Simulation summary

Formula & System & Method & Remark & ⁷Li A-tensor eigenvalue with the smallest absolute value [MHz] & A(⁷Li) principal value (middle in magnitude) [MHz] & A(⁷Li) principal value (largest in magnitude) [MHz] \\
\hline
wurtzite GaN & pair made of a sulfur substitutional on nitrogen and a lithium substitutional on gallium, charge +1, spin 1, about Cs symmetry, nucleus: Li with 3 N at 1.88 to 2.13 Å, 1 S at 2.29 Å and 1 Ga at 2.69 Å, part of the defect, 2.12 Å from the atom with the most spin & HSE06 & rough, as it's sensitive to the k-mesh & 6.40 & 9.36 & 14.1 \\
w-AlN & pair made of a lithium substitutional on aluminum and a calcium substitutional on aluminum, charge -2, spin 1/2, about Cs symmetry, nucleus: Li with 4 N at 1.98 to 2.07 Å, part of the defect, 2.07 Å from the atom with the most spin & HSE06 & - & 1.71 & -6.08 & -6.13 \\